{"formula": "PbTe", "sg": "Pnma, No. 62", "case": "keeping the TiTe lattice", "xc": "DFT (r2SCAN)", "density of states within about 0.4 eV of the Fermi level [states/eV per atom]": 0.324, "highest zone-centre vibration of the computed cell [cm⁻¹]": 220.4}
{"formula": "Ir2CuGa", "sg": "Fm-3m", "xc": "hybrid DFT (HSE06)", "bulk modulus [GPa]": 252}
{"formula": "Ca2SrTeO6", "sg": "R-3, No. 148", "xc": "AFQMC", "cohesive energy [eV/atom]": 4.960}
{"formula": "Ag2HgGeS2Te2", "sg": "C2", "case": "-3% uniaxial strain along [010]", "xc": "DFT (LDA)", "energy relative to the unstrained cell [meV/atom]": 1.743, "uniaxial stress, positive in tension [GPa]": -0.692}
{"formula": "La2Pd2O5", "sg": "P42/m", "case": "+1.5% shear strain between [001] and [110]", "xc": "DFT (r2SCAN)", "mean distance to the nearest neighbour [Å]": 2.144, "shortest distance from O to its first shell of neighbours [Å]": 2.029, "longest distance from O to its first shell of neighbours [Å]": 2.375}
{"formula": "MgCaSbCl", "sg": "R-3m, No. 166", "xc": "rVV10", "bulk modulus [GPa]": 41}
{"formula": "ZrPt2Ge3", "sg": "Pm", "xc": "hybrid DFT (HSE06)", "calculated band gap [eV]": 0.00}
{"formula": "PtWZr6", "sg": "I4/mmm, No. 139", "case": "under uniaxial strain of -2.4% in the [110] direction, other dimensions fixed", "xc": "DFT (r2SCAN)", "mean distance to the nearest neighbour [Å]": 2.906, "shortest distance from Zr to its first shell of neighbours [Å]": 2.859, "longest distance from Zr to its first shell of neighbours [Å]": 3.844}